Zn3SSe2 (space group P3m1) by DFT-LDA -> m_e* 0.11 m_0
Ni₂HfAs₂ (space group I4/mmm) by AM05 -> electronic DOS in a window of about ±0.2 eV centered on the Fermi energy 0.515 states/eV per atom